Simulation summary

| crystal | symmetry | system | method | result |
|---|---|---|---|---|
| LaRh4B4 | P42/n | interstitial H atom | r2SCAN meta-GGA | binding energy (BE) of one additional H atom -0.59 eV; volume change on inserting one H atom 2.7 Å3; change in total magnetic moment of the cell on adding one H atom 0.00 Bohr magnetons |
| MgPd3 | P63/mmc | interstitial H | r2SCAN meta-GGA | binding energy (BE) of one additional H atom 0.23 eV; volume change on inserting one H atom 3.0 Å3 |
| LaRh3B2 | P6/mmm | interstitial H atom | r2SCAN meta-GGA | binding energy (BE) of one additional H atom -0.53 eV; volume change on inserting one H atom 3.6 Å3; change in total magnetic moment of the cell on adding one H atom 0.00 Bohr magnetons |
| Ba2Pt | Pnma | interstitial H atom | r2SCAN meta-GGA | binding energy (BE) of one additional H atom 0.41 eV; volume change on inserting one H atom -9.2 Å3; change in total magnetic moment of the cell on adding one H atom 0.00 Bohr magnetons |